crystal & symmetry & case & method & remark & result \\
\hline
diamond cubic Si & Fd-3m & Sn on Si's site next to interstitial H, charge +1, Cs symmetry, local vibrational mode: the highest of 2, mainly a stretch of Si-H & RPBE at r²SCAN's lattice & rough, as the stretch pulls hard on its neighbours & vibrational wavenumber in the harmonic approximation using a cell with 64 sites and a single k point 2003 1/cm \\
α-cristobalite SiO$_{2}$(101) with a single-silanol density of 4.9 nm⁻² & - & band of the skeletal bend at C bonded to three C and N (mixed with the C-C stretch of CH3 bonded to C; rock of CH3 bonded to C; the highest in wavenumber of 3 such; 5 modes per cell) at the reacting site after the step O-H* + Mo(NtBu)2(NMe2)2 → O-Mo(NtBu)2(NMe2)* + HNMe2, A$_{cell}$ = 1.6 nm² & r²SCAN+rVV10 & such values missed their lab check in r2SCAN+rVV10; the product may have lower forms & harmonic freq. (intensity-weighted avg.) 1211 1/cm \\